Computed values

Y2V2O7 (space group No. 2), temperature: 300 K by r2SCAN+U -> median mean free path of heat carriers 48 nm, median speed of heat-carrying phonons 3.2 km/s, median relaxation time τ of the heat carriers 12 ps